{"compound": "bare amorphous Al2O3", "system": "etch step PF3(g) → F (on 1 Al) + PF2 (on 1 O) (PF3 breaking its P-F bond), 1.11 nm² cell", "method": "r2SCAN+rVV10", "remark": "one patch of a glass that a learned potential made", "fluorine–phosphorus separation in the transition state for the bond that breaks [Å]": 2.06}